Task: estimate the HSE06 result for L12 Au3Ni [Pm-3m] (remark: doubtful: it includes the strain energy of another functional's geometry).
Answer: ΔE relative to P4/mmm 48.70 meV per atom

Task: estimate the PBEsol result for Br3PbTl [R3c].
Answer: relative permittivity εr (electronic contribution, averaged over directions) 5.012 and direction-averaged n(0) 2.239

Q: What does r2SCAN give for Ba3O7Ti2 [Fmm2] (under uniaxial strain of -0.75% in the [010] direction) (remark: without LO-TO splitting)?
A: The highest phonon wavenumber at q = 0 (without LO–TO splitting) is 630 1/cm.

Task: estimate the r2SCAN result for AuIr3 [R-3m] (remark: without LO-TO splitting).
Answer: highest phonon wavenumber at q = 0 (without LO–TO splitting) 202 1/cm